Calculated properties

Compound; Space group; System; Theory; Average nearest-neighbor distance [Å]; Mean bond length between the Hg site and its 11 nearest neighbours [Å]
Hg3PdGa2Al3; P-62m; keeping the Mg3PdGa2Al3 lattice; PBEsol; 2.652; 2.979